Simulation summary

Task: estimate the DFT-PBEsol result for ZrOTe in #129.
Answer: hole mass (harmonic mean over directions) 0.405 m_e

Task: estimate the DFT-PBEsol result for Se substituting for Bi in SrCaAgBi in F-43m (1 in 8).
Answer: calculated gap between filled and empty levels 0.000 eV

Q: What does DFT-r2SCAN give for the (110) surface of SrCaAuN in Cmcm (10.8 Å film)?
A: The mean distance to the nearest neighbour is 2.506 Å, the distance between the film's outermost nuclei is 9.686 Å and the shortest distance between two atoms is 2.263 Å.

Task: estimate the DFT-r2SCAN result for Cd3AlGa2Bi3Te3 in #8.
Answer: density 6.234 g/cm³, mean distance to the nearest neighbour 2.738 Å, lattice constant a 7.866 Å, lattice constant b 13.62 Å, lattice constant c 7.969 Å and β of the conventional cell 109.2 °

Task: estimate the DFT-r2SCAN result for an Ag4SbSe4(110) slab in #12 (d_slab = 14.7 Å) (remark: doubtful: it includes the strain energy of another functional's geometry).
Answer: surface energy 0.21 J/m²

Task: estimate the rSCAN result for ordered GaP0.25Sb0.75 in #215 (remark: doubtful: the cell isn't fully relaxed).
Answer: volume 26.5 Å³ per atom

Task: estimate the DFT-PBEsol result for Zn substituting for Co (site 1 of 6) in CoPd in P3m1 (5.56% Zn).
Answer: density of states within about 0.4 eV of the Fermi level 1.065 states/eV per atom, spin polarisation near the Fermi level -49.85 %, net spin moment of the cell 35.19 μB and largest spin moment on one atom 1.887 μB

Q: What does DFT-PBEsol give for Mn2Ni10AlGa3 in #38?
A: The mean distance from Al to its 12 nearest neighbours is 2.520 Å.

Task: estimate the r2SCAN+rVV10 result for the Se(Br) defect (next to 2 Ge and 1 Mn) in Mn2GeBr6 in #12 (1 in every 24 substituted).
Answer: lattice constant a 16.69 Å, lattice constant b 3.881 Å, lattice constant c 7.776 Å, mean distance from the doped site to its 3 nearest neighbours 2.558 Å and change in volume per atom -0.690 %

Task: estimate the r2SCAN+rVV10 result for Pb4S3Te in Pm.
Answer: calculated widest gap near the Fermi level 0.687 eV and calculated gap between filled and empty levels 0.687 eV

Q: What does optPBE-vdW give for In substituting for Al in Ba3AlN3 in P63/m (1 in 6)?
A: The calculated widest gap near the Fermi level is 0.299 eV and the calculated gap between filled and empty levels is 0.299 eV.

Task: estimate the GW (G0W0 from PBEsol) result for a sheet of Bi2STeI2 in Pm (2 layers).
Answer: calculated smallest direct gap 2.258 eV

Task: estimate the DFT-r2SCAN result for LiBa3SrBi3O12 in #166 (remark: doubtful: the cell and its end members may not have kept one structure).
Answer: energy of mixing from LiBa4Bi3O12 and LiSr4Bi3O12 in the Im-3m structure 0.987 meV/atom

Q: What does rVV10 give for HfTiSSe3 in #12?
A: The volume is 23.5 Å³ per atom.

Task: estimate the rVV10 result for a sheet of Hf2Zr3Se10 in C2/m (1 layer).
Answer: electron affinity 5.19 eV

Task: estimate the DFT (LDA) result for an YGa3(111) slab in #221 (d_slab = 7.3 Å) (remark: doubtful: it includes the strain energy of another functional's geometry).
Answer: surface energy 1.23 J/m²

Q: What does r2SCAN+rVV10 give for NiSeO3 in Pnma (remark: not the ground state)?
A: The calculated band gap is 2.27 eV.

Task: estimate the rVV10 result for a substitutional Re impurity at the Se site (site 1 of 3) in HfSe3 in No. 11 (substitution level 1/24).
Answer: density of states within about 0.4 eV of the Fermi level 0.264 states/eV per atom

Task: estimate the HISS result for TiAl3N4 in I4/mmm.
Answer: density of states within about 0.4 eV of the Fermi level 0.212 states/eV per atom

Q: What does LDA+U give for an AgZnInTe3(010) slab in #8 (d_slab = 8.9 Å) (remark: doubtful: it includes the strain energy of another functional's geometry)?
A: The surface energy is 0.37 J/m².

Q: What does r2SCAN+rVV10 give for the Bi(Si) defect in CuSiO3 in #51 (1 in every 6 substituted) (remark: not the ground state)?
A: The lattice constant a is 8.340 Å, the lattice constant b is 2.926 Å, the lattice constant c is 4.762 Å, the mean distance from the doped site to its 4 nearest neighbours is 2.079 Å and the change in volume per atom is 3.722 %.

Q: What does r2SCAN+rVV10 give for the neutral V(Ni) defect (site 5 of 5) in MnNi14As in #123 (relative to the pure elements, supercell of 32 atoms) (remark: doubtful: it includes the strain energy of another functional's geometry)?
A: The formation energy is 1.40 eV.

Task: estimate the DFT (LDA) result for the neutral V(Ru) defect in HfCrRuAl in #216 (relative to the pure elements, supercell of 32 atoms) (remark: doubtful: it includes the strain energy of another functional's geometry).
Answer: formation energy 3.52 eV

Q: What does DFT-HSE06 give for ZrNbMo in #74?
A: The formation energy is -0.07 eV per atom.